| Compound | Space group | System | Method | Electron affinity χ [eV] |
|---|---|---|---|---|
| CdZn₂S₃ (cadmium zinc sulfide) | Cc, No. 9 | (010) slab, 5.9 Å thick | PBEsol+D3(BJ) | 3.80 |
| MgZrN2 | - | (001) film, about 11 Å thick ({11-20} on the underlying hexagonal axes) | DFT-PBEsol | 2.01 |
| NiO₂ (nickel(IV) oxide) | R-3m, No. 166 | 2D form, 1 monolayer | HSE06+D3 | 6.70 |
| CdHg2Te3 | I-4m2 | (100) surface, 9.2 Å film | DFT-r2SCAN | 4.15 |